Calculated properties

Task: estimate the HSE06 result for a Sb-on-As substitution in Ga4N2PAs (Amm2) (1 out of 6).
Answer: theoretical gap between the highest occupied and lowest unoccupied levels 0.000 eV

Task: estimate the PBEsol result for a (110) slab of Zr4N (~11 Å thick, outermost Zr replaced by Sn).
Answer: work function 4.71 eV

Q: What does HSE06 give for a neutral Cu vacancy defect in PdNiCu (I4mm) (27 atoms per supercell, pure elements as reference) (remark: doubtful: it includes the strain energy of another functional's geometry)?
A: The ΔEf is -0.48 eV.

Q: What does r2SCAN give for Y2Ni2Sn (P4/mbm)?
A: The near-Fermi-level density of states (DOS, window half-width ≈ 0.2 eV) is 0.574 states/eV per atom.